We ran r2SCAN meta-GGA on KMn4As3 (P4/mmm) (remark: doubtful) and found that its c-axis lattice parameter is 9.909 Å.